DFT results

OFR2 gives Pt3Ag2Cu [P-3m1] (+2% uniaxial strain along [11-20], other dimensions held) a DOS within ~0.2 eV of EF of 0.441 states/eV per atom. HSE gives CaCuGa6 [P4/mmm, no. 123] a DOS within ~0.2 eV of EF of 0.189 states/eV per atom.